Simulation summary

aqueous Si(OH)3-Ge(SiH3)3, before any attack on the bond shown by the dash | B3LYP-D4/C-PCM | Si–Ge(leaving group) distance: 2.378 angstrom